Simulation summary

## tetragonal Sb3 Se1 Th2 (P4mm, No. 99)
r2SCAN results
net moment: 0.0 μB/atom

## chalcopyrite copper aluminum telluride, (101) slab
r2SCAN results
surface energy: 0.4 J/m2